First-principles data

Q: What does WC give for CsRb3Pd2H8 (P-4) (remark: doubtful: it includes the strain energy of another functional's geometry)?
A: The energy of mixing from Cs2PdH4 and Rb2PdH4 in the P42/mnm structure is 2.071 meV/atom.